SrScAgSe$_{3}$ (#63) | r2SCAN | mass density: 5.461 g/cc | mean nearest-neighbour (NN) spacing: 2.696 angstrom | lattice parameter a: 4.087 angstrom | b-axis lattice constant: 13.64 angstrom | c-axis lattice parameter: 10.41 angstrom | avg. distance from Se to its 3 NNs: 2.708 angstrom
AsO₈SbSrZr (Cm, #8) | HSE06 | mass density: 4.375 g/cc | mean nearest-neighbour (NN) spacing: 1.847 angstrom | lattice parameter a: 8.663 angstrom | b-axis lattice constant: 5.793 angstrom | c-axis lattice parameter: 7.617 angstrom | β (conventional cell): 90.77 degrees